α-quartz GeO2 (space group P3121), +6.75% shear strain between [1-100] and [11-20]; DFT-r2SCAN; strain-induced change in total energy 3.791 meV/atom; shearing stress (τ) 1.342 GPa
InSc₂N₃ (space group Immm, no. 71), -0.8% biaxial strain in the (010) plane; DFT-PBEsol; strain-induced change in total energy 1.959 meV/atom; average in-plane stress (σxx + σyy)/2 (tensile > 0) -3.213 GPa
antiperovskite SnCa₃O, -1.5% uniaxial strain along [111]; DFT-PBEsol; strain-induced change in total energy 2.035 meV/atom; uniaxial normal stress (compression negative) -1.910 GPa
Pd₃Na₂O₄ (space group Immm, no. 71), -1% uniaxial strain along [001]; optPBE-vdW; strain-induced change in total energy 0.524 meV/atom; uniaxial normal stress (compression negative) -1.101 GPa
AlIrMnTa (space group F4̄3m, no. 216), +0.75% uniaxial strain along [111]; optPBE-vdW; strain-induced change in total energy 0.742 meV/atom; uniaxial normal stress (compression negative) 2.251 GPa
β-dimagnesium silicide, -1% uniaxial strain along [111]; PET-OMat-S (machine-learned potential); strain-induced change in total energy 0.700 meV/atom; uniaxial normal stress (compression negative) -1.034 GPa
chalcopyrite CGSe, -1.6% uniaxial strain along [100]; r²SCAN+D3(BJ)-ATM; strain-induced change in total energy 0.948 meV/atom; uniaxial normal stress (compression negative) -0.865 GPa
ordered In₀.₇₅Al₀.₂₅N (space group P4̄3m, no. 215), +1% biaxial strain in the (001) plane; DFT-PBEsol; strain-induced change in total energy 1.281 meV/atom; average in-plane stress (σxx + σyy)/2 (tensile > 0) 1.585 GPa
rocksalt calcium monotelluride, +1.5% biaxial strain in the (110) plane; DFT-r2SCAN; strain-induced change in total energy 3.512 meV/atom; average in-plane stress (σxx + σyy)/2 (tensile > 0) 1.164 GPa
TlIn₂RbSe₄ (space group P6̄m2, no. 187), -2% biaxial strain in the (10-10) plane; DFT-r2SCAN; strain-induced change in total energy 5.303 meV/atom; average in-plane stress (σxx + σyy)/2 (tensile > 0) -1.546 GPa
bct elemental silicon (space group I4/mmm, no. 139), +0.75% uniaxial strain along [001]; spline MEAM (force field); strain-induced change in total energy 0.587 meV/atom; uniaxial normal stress (compression negative) 1.190 GPa
SnInSb (space group P3m1, no. 156), +1.5% uniaxial strain along [0001]; rev-vdW-DF2 (remark: doubtful); strain-induced change in total energy 0.803 meV/atom
NaKTeBr₆ (space group P312, no. 149), +1% uniaxial strain along [11-20], other dimensions held; DFT-PBEsol; strain-induced change in total energy 0.188 meV/atom; uniaxial normal stress (compression negative) 0.167 GPa
cubic cadmium monosulfide (space group F4̄3m, no. 216), +0.8% uniaxial strain along [111]; DFT (LDA); strain-induced change in total energy 0.282 meV/atom; uniaxial normal stress (compression negative) 0.586 GPa
zinc monoselenide (ZnSe), +1.5% uniaxial strain along [001]; DFT (LDA); strain-induced change in total energy 0.808 meV/atom; uniaxial normal stress (compression negative) 0.819 GPa
ordered WSe₁.₅Te₀.₅ (space group P3m1, no. 156), +3% biaxial strain in the (0001) plane; rVV10; strain-induced change in total energy 22.36 meV/atom; average in-plane stress (σxx + σyy)/2 (tensile > 0) 5.051 GPa
Cs5F4Cl (space group C2/m), +3.38% shear strain between [100] and [010]; DFT (LDA); strain-induced change in total energy 2.337 meV/atom; shearing stress (τ) 0.847 GPa
MoWS₃Se (space group P3m1, no. 156), +3.6% uniaxial strain along [0001]; rev-vdW-DF2; strain-induced change in total energy 2.465 meV/atom; uniaxial normal stress (compression negative) 1.293 GPa
AlN (space group F-43m), +1.5% biaxial strain in the (001) plane; mBEEF; strain-induced change in total energy 4.152 meV/atom; average in-plane stress (σxx + σyy)/2 (tensile > 0) 4.385 GPa
MgZnTe2 (space group P-4m2), -1.2% uniaxial strain along [001]; DFT-PBEsol; strain-induced change in total energy 0.477 meV/atom; uniaxial normal stress (compression negative) -0.379 GPa
Zn₂HgMgSe₄ (space group P4̄m2, no. 115), -4.5% biaxial strain in the (001) plane, other dimensions held; DFT-r2SCAN; strain-induced change in total energy 42.82 meV/atom; average in-plane stress (σxx + σyy)/2 (tensile > 0) -6.672 GPa
orthorhombic perovskite potassium metaniobate, +2.4% biaxial strain in the (001) plane; revTPSS; strain-induced change in total energy 13.61 meV/atom; average in-plane stress (σxx + σyy)/2 (tensile > 0) 7.088 GPa
ordered ZnS₀.₅Te₀.₅ (space group P3m1, no. 156), +3% uniaxial strain along [0001], other dimensions held; Stillinger-Weber (force field); strain-induced change in total energy 8.169 meV/atom; uniaxial normal stress (compression negative) 3.546 GPa
Ir2PdGa3 (space group P4/mmm), +4.5% shear strain between [100] and [001]; MACE-MPA-0 (machine-learned potential); strain-induced change in total energy 4.331 meV/atom; shearing stress (τ) 2.150 GPa
InAl3P2Sb2 (space group Cm), +2.25% shear strain between [010] and [001]; DFT (LDA); strain-induced change in total energy 1.371 meV/atom; shearing stress (τ) 0.779 GPa
ZnAlBO4 (space group I-4), +1.6% biaxial strain in the (001) plane; PET-OMAD-S (machine-learned potential); strain-induced change in total energy 3.021 meV/atom; average in-plane stress (σxx + σyy)/2 (tensile > 0) 3.144 GPa
In₂ScYN₄ (space group Pmm2, no. 25), -3% uniaxial strain along [001], other dimensions held; DFT-PBEsol; strain-induced change in total energy 12.66 meV/atom; uniaxial normal stress (compression negative) -10.95 GPa
Ga4As2BiP (space group I-4), +0.8% biaxial strain in the (110) plane; AM05; strain-induced change in total energy 1.246 meV/atom; average in-plane stress (σxx + σyy)/2 (tensile > 0) 1.009 GPa
CoCr₂ (space group Fd3̄m, no. 227), -1.5% biaxial strain in the (111) plane; DFT-PBEsol; strain-induced change in total energy 6.582 meV/atom; average in-plane stress (σxx + σyy)/2 (tensile > 0) -6.306 GPa
GaIn₂NSb₂ (space group P3m1, no. 156), +1.5% biaxial strain in the (11-20) plane; PET-OMat-S (machine-learned potential); strain-induced change in total energy 2.771 meV/atom; average in-plane stress (σxx + σyy)/2 (tensile > 0) 1.062 GPa
HfBaP₂O₈ (space group P3̄m1, no. 164), +0.75% biaxial strain in the (0001) plane; DFT-r2SCAN; strain-induced change in total energy 1.229 meV/atom; average in-plane stress (σxx + σyy)/2 (tensile > 0) 1.737 GPa
CdZn4Se5 (space group R3m), -2.25% biaxial strain in the (0001) plane, other dimensions held; PET-MAD-S 1.6 (machine-learned potential); strain-induced change in total energy 10.44 meV/atom; average in-plane stress (σxx + σyy)/2 (tensile > 0) -3.292 GPa